Simulation summary

According to DFT-r2SCAN, ScCo2B2 (I4/mmm) has a formation energy per atom of -0.56 eV/atom.
At the Boltzmann equation in the hybrid HSE06 level, Cu2Zn3O5 (I-4m2) (temperature: 300) shows an avg. phonon linewidth/frequency (300 K, BTE, HSE06) of 1.05 % and an off-diagonal share of the lattice thermal conductivity at room temperature in an HSE06 BTE calculation of 1.19 %.